Compound; Symmetry; Case; Theory; Atomic volume [Å^3/atom]
Na₂AgCl₃; Immm; +1% biaxial strain in the (001) plane; DFT-PBEsol; 22
MoNb₂N₃; Cm; -; PET-OMAD-S (machine-learned potential); 10
MoP₂; Cmc2₁; -1% uniaxial strain along [100]; r²SCAN-L; 15
HfSnO₄; Cmmm; 1 + 1 superlattice; DFT-PBEsol; 12
LaSc2Ga3; P4/mmm; +1.6% biaxial strain in the (001) plane; DFT-PBEsol; 21
Cu₂Al₂Se₃Te; C2; -; DFT-PBEsol; 23
MoIr₂; Cmcm; -; DFT-HSE06; 14
Pb3Sn3SeS5; Cm; -0.75% biaxial strain in the (100) plane; MACE-MPA-0 (machine-learned potential); 28